Simulation summary

formula  symmetry  case  method  computed bandgap energy [eV]
Zr4C3N  #221  on the lattice of Ti4C3N  HSE06  0.00